Computed values

Calculations on an O atom (bonded to 2 In and 1 Zn at 1.91 to 2.08 Å) in low-density amorphous InGaZnO4 (5.53 g/cm³) (quenched, defect-free, sample ID 2) with r²SCAN with semicore states (remark: such values missed their lab check; a learned potential made the glass) yield a ¹⁷O NMR quadrupolar coupling parameter C_Q of 4.64 MHz.